Compound & Symmetry & Case & Theory & Remark & Result \\
\hline
IrSi & Pnma & Zn diffusion by exchange with a vacancy, Si-substitutional, in a pair with V_Si, axes chosen so that c > a > b, rich limits at Δμ$_{i}$ = 0 or zero vacancy formation energy, whichever is reached first, without other compounds & optB86b-vdW on r²SCAN geometries & the same calculation in r2SCAN missed its lab check; diffusion in real samples may be far faster & activation energy for diffusion including vacancy formation in the iridium-rich limit 2.94 eV; activation energy for diffusion including vacancy formation in the silicon-rich limit 4.24 eV \\
HfZrO4 & Pc & Ga on Hf's site next to Si on Hf's site, polar orthorhombic phase, Hf and Zr in alternate (001) planes, charge 0, spin 1/2, about C1 symmetry, nucleus: Zr with 7 O at 2.04 to 2.33 Å, 3.45 Å from the atom with the most spin & DD-PBE0 on HSE06 geometries & a lower, rearranged state exists; the isotropic part lacks core polarization & b(⁹¹Zr) (axial hf coupling, A∥ = a + 2b) 0.19 MHz \\
CH$_{2}$* on CH$_{3}$-precovered Ni-terminated δ-Ni$_{2}$Si(100) (cell axes ordered b < a < c, 7.6 CH$_{3}$ per nm²) & - & in-plane cell area 1.05 nm² & rev-vdW-DF2 & this method missed its lab check on clean surfaces; the search may have missed a lower arrangement of the layer & ΔE$_{form}$ (ref. CH$_{4}$(g) and H$_{2}$(g)) 1.88 eV; ΔE$_{ads}$ relative to the clean surface (positive = weaker adsorption) 0.86 eV \\
am-InGaZnO$_{4}$ & - & Ga atom (bonded to 5 O; to 4 O without the defect; 2.65 Å from the defect) at interstitial H (charge +1; as a hydroxyl; nearest metals Ga at 2.6 Å, In at 2.7 Å, In at 2.7 Å, Ga at 3.0 Å and Zn at 3.4 Å) & DFT (r2SCAN) & not checked against measurements; a learned potential made the glass; includes a lasting rearrangement of the glass; without the cell's charged background, about 0.2 eV higher per unit of positive charge; with the core hole its sign may differ & Ga 1s BE shift (initial state only) vs. mean Ga BE of the defect-free film -0.23 eV; ΔE$_{B}$(Ga 1s, initial state) with respect to the same site in the defect-free cell 0.03 eV \\
gas-phase reaction CH3CH2SH + SiCl(OSiH3)3 → HCl + Si(OSiH3)3(SCH2CH3) & - & second reactant: a molecular model of a chloride; surface modeled: silica & transition-state theory with Eckart tunneling on r²SCAN-D4//ωB97X-D3(BJ) & not checked against measurements & log10(k$_{∞}$/cm³ molecule⁻¹ s⁻¹) at 100 °C -30.8; log10(k$_{∞}$/cm³ molecule⁻¹ s⁻¹) at 200 °C -27.8; log10(k$_{∞}$/cm³ molecule⁻¹ s⁻¹) at 300 °C -25.8; log10(k$_{∞}$/cm³ molecule⁻¹ s⁻¹) at 400 °C -24.4 \\
reaction Ti(CH3)Cl3* → Ti(CH2)Cl3* + H* on Al-terminated γ-TiAl(110) precovered with 6.6 C2H5 per nm² & - & in-plane cell area 1.37 nm² & optB88-vdW//rev-vdW-DF2 & the same calculation in rev-vdW-DF2 missed its lab check on clean surfaces' barriers; the surface itself rearranges; an adsorbed state may be short-lived; the layer rearranges into a higher form than its reference, and a lower one may exist; may include a further rebuilding of the surface & activation energy from the adsorbed reactant 2.87 eV \\
Ar segregant at the N-terminated Cu(111)/TiN(111) coincidence interface & - & area per solute 0.66 nm², supercell with 4:3 surface cells, rotation angle 30°, in-plane strains in TiN of -2.4% and -2.4% & DFT (r2SCAN) & this method missed its lab check; an idealized interface, with no sites tried inside the TiN & change in Griffith work of interfacial separation per solute atom (Rice-Wang, negative if embrittling), solute on the TiN fracture surface -5.26 eV; change in Griffith work of interfacial separation due to the solute, per unit area, solute on the TiN free surface after cleavage -1.27 J m⁻² \\
the reaction CH3C(CH)CH* → CH3C(C)CH* + H* on Al/Cu-terminated θ-CuAl2(101) & - & - & optB88-vdW//rev-vdW-DF2 & the same calculation in rev-vdW-DF2 missed its lab check; the surface itself rearranges & activation energy from the adsorbed reactant 1.34 eV \\
pristine Ir(111) & - & N atom (bonded to 2 C and Si; one of 2 alike) of intact adsorbed SiH2(NEt2)2, adsorption density 0.63 nm⁻² & r²SCAN ΔSCF on r²SCAN+rVV10 geometries & not checked against measurements; at best metastable, as a reacted form is lower & core-level N 1s binding-energy shift (relative to N bonded to 2 C and Si in gaseous SiH2(NEt2)2, after adding the adsorbate-free surface's work function) 0.00 eV; initial-state part of the N 1s shift (relative to N bonded to 2 C and Si in gaseous SiH2(NEt2)2, after adding the adsorbate-free surface's work function) 2.00 eV; final-state (screening) part of the N 1s shift (relative to N bonded to 2 C and Si in gaseous SiH2(NEt2)2, after adding the adsorbate-free surface's work function) -2.00 eV \\
pristine Co(0001) & - & surface Co atom (bonded to 9 Co, and to Cl of the adsorbate; 0.1 Å above the adsorbate-free surface's top heavy atom; one of 4 alike) beside intact adsorbed ZrCl4, adsorption density 1.19 nm⁻² & r²SCAN on r²SCAN+rVV10 geometries & - & Co Bader charge (ground state) 0.09 e; Bader charge on Co in the core-hole state, including the charge of the hole -0.02 e; ground-state spin moment on the cobalt atom 1.84 μB; spin magnetic moment localised on the cobalt site with the core-level vacancy present 0.51 μB \\
hexagonal La$_{2}$O$_{3}$ & P-3m1 & Sc substituting for La, charge +1, spin 1/2, about Cs symmetry, nucleus: Sc with 4 O at 1.99 to 2.02 Å, part of the defect, 3.15 Å from the atom with the most spin & r²SCAN on HSE06 geometries & transition-metal guests' couplings missed their lab check & ⁴⁵Sc isotropic hfc constant -8.72 MHz; anisotropic hyperfine constant b of ⁴⁵Sc (A∥ = a + 2b) -0.59 MHz \\
WC & P-6m2 & V_C–Br complex & PBEsol on rescaled r²SCAN geometries & not checked against measurements; the small cell strains the interstitial, raising its energy & log10 of the vacancy concentration per host atom required to trap 50% of the Br at 100 °C -100.5; log10 of the vacancy concentration per host atom required to trap 50% of the Br at 400 °C -55.5; log10 of the vacancy concentration per host atom required to trap 50% of the Br at 800 °C -34.5 \\
the aqueous oxidation of the Ge-Si bond of Ge(SiH3)(OH)F-SiH3 (a cluster model of SiGe) by peracetic acid & - & 3 further explicit waters, etchant at 1 mol/L, an alternative to the lowest path found, multistep oxidation & r²SCAN-D4/SMD//B3LYP-D4 & this method missed its lab check; ωB97M-V's barriers for Ge and SiGe are far above those from measured etch rates & Gibbs energy of activation at 25 °C taken as the largest increase from the reactants or any preceding minimum 67.3 kJ/mol \\
beta-Ga$_{2}$O$_{3}$ & - & Ir substituting for Ga, charge +2, spin 1, on the Ga site with 6 O at a mean 2.00 Å, about Cs symmetry, nucleus: Ir with 6 O at 1.91 to 2.01 Å, part of the defect and with the most spin & hybrid DFT (HSE06) & transition-metal guests' couplings missed their lab check; much of the isotropic part may be the PAW potential's error; the PAW potential made test molecules' isotropic parts too large; the orbital term is left out, and may be large; the isotropic part lacks core polarization; in a test radical the isotropic part was over 25% off the all-electron value & iridium-193 hyperfine tensor eigenvalue closest to zero -55.3 MHz; iridium-193 hyperfine tensor eigenvalue with the second-largest absolute value -86.6 MHz; ¹⁹³Ir A-tensor principal component of greatest magnitude -87.8 MHz \\
β-Si3N4 & P63/m & interstitial O next to interstitial O, net spin 0 μB at charge -2 and 1 μB at charge -3, in a metastable form at charge -2 & DFT (r2SCAN) & one charge is never the lowest (negative U); the pair isn't bound at some charges & generalized coordinate change ΔQ, charge states -2/-3 3.88 amu^½ Å; maximum atomic displacement between charge states -2 and -3 0.50 angstrom \\
theta-Al$_{2}$O$_{3}$ & - & Hf–Mg complex (Hf$_\text{Al}$–Mg$_\text{Al}$), charge +1, spin 1/2, on the Al site with 6 O at a mean 1.93 Å and the Al site with 6 O at a mean 1.93 Å, about C1 symmetry, nucleus: Al with 4 O at 1.73 to 1.83 Å, 1.83 Å from the atom with the most spin & hybrid DFT (HSE06) & HSE06, which gave the structure, may spread the hole too far; the isotropic part lacks core polarization & ²⁷Al isotropic hyperfine coupling constant -22.1 MHz; b(²⁷Al) = (A$_{∥}$ − A$_{iso}$)/2 1.27 MHz \\
otherwise H-saturated Ge(001)(2×1) & - & reaction Br* + H* → HBr(g) (recombinative desorption) at facing atoms of two dimer rows (Ge-Br and Sn-H), A = 2.56 nm² per surface cell & r²SCAN+rVV10 & a state with two lone dangling bonds may have a lower, spin-polarized form & zero-point vibrational energy (ZPVE) correction to the reaction energy for forming the separated products -0.04 eV \\
α-quartz SiO2 & P3221 & Ge on Si's site next to a vacancy of O, net spin 1 μB at charge +1 and 0 μB at charge 0, in a metastable form at charge 0 & HISS & one charge is never the lowest (negative U); such barriers missed their lab check, and real ones can be far lower & classical electron capture barrier at charge +1 from the configuration coordinate diagram 1.40 eV; Marcus barrier for electron capture in charge state +1 1.55 eV; classical barrier to hole trapping by the defect in charge state 0, from configuration-coordinate curves 1.54 eV; activation barrier for capture of a hole at charge 0, Marcus model 1.09 eV \\
transition state of the gas-phase oxygen transfer Ir(Me-amd)(CO) + N2O → IrO(Me-amd)(CO) + N2 & - & triplet path; Me-amd: N,N'-dimethylacetamidinate & ωB97X-D3(BJ) & - & absolute frequency of the imaginary mode 212 cm⁻¹; internuclear distance R(Ir–N) of the additional bond between the two reactant fragments 2.34 angstrom; Ir-N Mayer bond order (extra bond between the reactants) 0.37; Σq_Hirshfeld (atoms of reactant 1) 0.34 e; net spin population on the first reactant fragment 1.02 \\
zinc-blende CdTe & F-43m & interstitial Ti & DD-RSH-CAM & a lower state may be missing; spin-orbit coupling matters here, and is left out; less sure for a partly filled d or f shell; this method missed its lab check & double donor level (+2/+1) above E$_{v}$ 1.63 eV; double donor level (+2/+1) below E$_{c}$ 0.33 eV \\
attack by the O atom of aqueous NH$_{2}$OH on SiO$_{2}$ (modeled by the SiF$_{3}$-OSiH$_{3}$ cluster) with rupture of the Si–O bond & - & 1 M etchant, 3 more waters treated explicitly, associative channel & DLPNO-CCSD(T)/CBS//B3LYP-D4 plus ωB97M-V/SMD solvation & this method missed its lab check & Gibbs energy of activation at 25 °C taken as the largest increase from the reactants or any preceding minimum 50.4 kJ/mol; common logarithm of the transition-state theory (TST) rate per bond per second in 1 molar etchant at 25 °C 4.0 \\
amorphous ternary oxide containing indium and gallium in a mole ratio of 1 to 5 & - & Ga atom (bonded to 4 O; 3.40 Å from the defect) at an O vacancy holding one H (charge -1; as H on metal; the missing O was bonded to 1 In and 2 Ga; nearest metals Ga at 1.6 Å, In at 1.7 Å, Ga at 2.2 Å, Ga at 3.3 Å and In at 3.4 Å) & LAK on r²SCAN geometries & such values missed their lab check; a learned potential made the glass; metals trap two of the electrons, and in HSE06 such forms are almost never as stable as charge +1; includes a lasting rearrangement of the glass & NQCC C_Q for Ga-71 13.6 MHz \\
a single W adatom on two layers of pseudomorphic Pd on Cu(100) & - & - & r²SCAN+rVV10 & a lower site may have been missed; the adatom is metastable, as it's lower once it enters or rearranges the surface; the adatom is partly embedded, or the surface buckles under it; the added element's arrangement is assumed & minimum adatom–Pd distance in the ground-state adsorption geometry 2.36 angstrom; h$_{ad}$ at the global-minimum site (zero at the clean surface's outermost atom) 1.78 angstrom; Bader charge in the most favourable adsorption site 0.94 e; magnitude of the adatom's Hirshfeld magnetic moment (spin only) at the lowest-energy site 0.86 μB \\
a shorted capacitor of wurtzite AlN (0001) between Al(111) electrodes & - & 8 cation planes thick, fcc Al strained to fit the film, abrupt single-domain model, polarized from bottom to top, with one N vacancy in the layer of cation plane 7 from the bottom, one per 58 Å², neutral cell, planes counted from the interface that the polarization points away from & r²SCAN+rVV10 & not checked against measurements; an electrode reconstructed & layer-averaged cation Bader charge (cation layer 1) 2.40 e; layer-averaged cation Bader charge (cation layer 2) 2.40 e; layer-averaged cation Bader charge (cation layer 3) 2.40 e; layer-averaged cation Bader charge (cation layer 4) 2.40 e; layer-averaged cation Bader charge (cation layer 5) 2.40 e; layer-averaged cation Bader charge (cation layer 6) 2.31 e \\